Calculated properties

With r2SCAN+rVV10, we obtain for ZrO2:Ti (Pca2₁, Ti on 25% of cation sites) (fully relaxed, one Zr24Ti8O64 SQS, uniform shift-across (SA) switching path through Pbcm, O passing through the cation planes) (remark: not checked against measurements) a switching barrier of 91.7 meV per formula unit, an energy of the reversed state relative to the start, with the dopants left in place of -1.7 meV per formula unit and a spontaneous polarization (half the charge switched along c) of 79.2 μC/cm². Calculations on polar orthorhombic (Pca21) Hf0.5Zr0.5O2 with Sn on 6.25% of the cation sites and uncompensated vacancies on 3.12% of the O sites (stress-free, one quasi-random Hf15Zr15Sn2O62 cell, uniform polarization reversal through the tetragonal structure) with r2SCAN+rVV10 (remark: not checked against measurements; the tetragonal structure is distorted) yield a switching barrier of 64.4 meV per formula unit, an energy of the reversed state relative to the start, with the dopants left in place of 59.5 meV per formula unit and a spontaneous polarization (half the charge switched along c) of 44.0 μC/cm². With r2SCAN+rVV10, we obtain for polar orthorhombic HfO2 (space group 29) with cation-site Dy at 6.25% and compensating O vacancies on 1.56% of the O sublattice (zero stress, single Hf30Dy2O63 SQS, homogeneous polarization switching via the tetragonal phase) (remark: not checked against measurements; the tetragonal structure is distorted) a switching barrier of 67.8 meV per formula unit, an energy of the reversed state relative to the start, with the dopants left in place of 19.5 meV per formula unit and a spontaneous polarization (half the charge switched along c) of 49.1 μC/cm². With HSE06 on r2SCAN+rVV10 geometries, we obtain for w-AlN:Sc with Sc at 16.7% of cation sites (biaxially strained (-2%) (0001) film, single Al40Sc8N48 SQS, coherent polarization reversal through the layered hexagonal phase) (remark: not checked against measurements) a switching barrier of 487.8 meV per formula unit.